DFT results

Compound & Space group & System & Theory & Remark & Heat of formation [eV atom⁻¹] & lab value \\
\hline
Hg$_6$S$_2$Se$_3$Te & No. 156 & - & WC & doubtful: it includes the strain energy of another functional's geometry & -0.18 & - \\
Ni$_2$CoRu & No. 216 & - & PET-OMat-S (machine-learned potential) & - & 0.22 & - \\
La2FeSiO6 & P-1 & - & r2SCAN & not the ground state; doubtful: it includes the strain energy of another functional's geometry & -3.05 & - \\
BiScO$_3$ & No. 161 & - & MACE-MPA-0+D3(BJ) (machine-learned potential) & - & -2.61 & - \\
AlB3N2Sb2 & R3m & - & RPBE & doubtful: it includes the strain energy of another functional's geometry & 0.36 & - \\
antiperovskite GaMn$_3$C & No. 221 & ferromagnetic order & PW91 & doubtful & -0.14 & - \\
H$_2$Hg$_2$SiO$_5$ & No. 44 & - & revTPSS & doubtful: it includes the strain energy of another functional's geometry & -1.11 & - \\
K4PI & R-3m & - & PET-OMAD-S (machine-learned potential) & - & -0.66 & - \\
ScNb2Ni2O9 & Cmc21 & - & PBE+U & - & -2.47 & - \\
SnS$_2$ & No. 227 & - & PBE+D3(BJ) & - & -0.55 & SnS2 (hexagonal, P-3m1): formation enthalpy = -153.6 kJ/mol (298.15 K) \\
AlCoWTi & No. 47 & - & r2SCAN & doubtful: it includes the strain energy of another functional's geometry & -0.08 & - \\
GeSc2Se2Te2 & C2 & - & PET-OMat-S (machine-learned potential) & - & -0.98 & - \\
NaRbH$_2$O$_2$ & No. 6 & - & r2SCAN & - & -1.36 & - \\
AlGa$_2$P$_3$ & No. 8 & - & MS2 & doubtful: it includes the strain energy of another functional's geometry & -0.53 & - \\
YTaCu2Si4 & P4mm & - & LDA & doubtful: it includes the strain energy of another functional's geometry & -0.44 & - \\
Ga4PAs2Sb & Pm & - & PBE+D3 & - & -0.30 & - \\